WC run on Pb2ZrSnO6 in R3m finished: computed energy band gap = 2.77 eV
PET-MAD-S 1.6 (machine-learned potential) run on GaAl2As3 in Imm2, (001)-plane biaxial strain: +3% finished: atomic volume = 23.6 Å3/atom
DFT (PBEsol) run on ScInN2 in R-3m, (0001)-plane biaxial strain: -1.2% finished: unit-cell parameter a = 3.207 Å, lattice parameter c = 15.65 Å, mass density = 6.712 g/cm^3, average nearest-neighbor distance = 2.246 Å, shortest bond length from In to its first coordination sphere = 2.303 Å, first-shell In bond distance (max.) = 2.303 Å
DFT (PBEsol) run on Li2TaNbO6 in R-3, ε_[11-20] = +2%, uniaxial finished: total energy per atom referenced to zero strain = 2.662 meV atom⁻¹, σ (uniaxial, tension positive) = 4.353 GPa